- Zr2SSe3, atomically thin sheet: PBEsol ionization potential 6.42 eV
- SnO, sheet, +1.2% uniaxial strain along a shortest lattice vector: HSEsol ionization potential 6.07 eV
- GeSe2 (germanium(IV) selenide), atomically thin sheet, biaxial in-plane strain ε = +0.8%: r2SCAN ionization potential 6.02 eV
- InGaSSe, atomically thin sheet, biaxial in-plane strain ε = +0.5%: r2SCAN (remark: doubtful) ionization potential 6.20 eV
- HfSSe, sheet, +1.6% uniaxial strain along a shortest lattice vector: PBEsol (remark: doubtful) ionization potential 5.67 eV
- VReS4, atomically thin sheet: HSE06 ionization potential 6.08 eV
- BiAsSe2Te, atomically thin sheet: revPBE+D3(BJ) (remark: doubtful) ionization potential 5.62 eV
- SnBiInTe4, atomically thin sheet, biaxial in-plane strain ε = +1.5%: TPSS (remark: doubtful) ionization potential 5.01 eV
- MoS2, sheet: PBE ionization potential 5.92 eV
- WMoO6, atomically thin sheet, biaxial in-plane strain ε = +2%: HSE06 (remark: doubtful) ionization potential 9.93 eV
- Hf2ZrTiS8, atomically thin sheet: PBEsol ionization potential 6.16 eV
- Sn2SSe, atomically thin sheet, +2.4% uniaxial strain along the shortest lattice vector, other dimensions fixed: SCAN ionization potential 4.59 eV
- InTe (indium(II) telluride), atomically thin sheet: r2SCAN ionization potential 5.65 eV
- GeSb2S4, atomically thin sheet: rev-vdW-DF2 (remark: doubtful) ionization potential 5.25 eV
- Hf3Se5Te, atomically thin sheet, biaxial in-plane strain ε = -1.2%: PW91 ionization potential 5.12 eV
- GeInSbSe4, atomically thin sheet: rev-vdW-DF2 (remark: doubtful) ionization potential 5.50 eV
- AgBP2S6, sheet: r²SCAN+rVV10 ionization potential 5.91 eV
- Pt2SSe3, atomically thin sheet: r²SCAN+rVV10 (remark: doubtful) ionization potential 5.98 eV
- InGaSe2, atomically thin sheet: HSE06@PBE (remark: doubtful) ionization potential 6.50 eV
- In2Ga2SSe3, sheet, +1.5% biaxial strain in its plane: HSE06@PBE (remark: doubtful) ionization potential 6.35 eV
- WMoS2Se2, sheet, +0.8% biaxial strain in its plane: PBE (remark: doubtful) ionization potential 5.35 eV
- Pt3SeS5, atomically thin sheet, biaxial in-plane strain ε = +2.25%: RPBE (remark: doubtful) ionization potential 6.08 eV
- Ge2Se3S, atomically thin sheet, using the Sn2Se3S cell parameters: PBE ionization potential 6.32 eV
- As2Te3 (diarsenic tritelluride), atomically thin sheet, biaxial in-plane strain ε = +1.6%: PBE0@PBE ionization potential 5.37 eV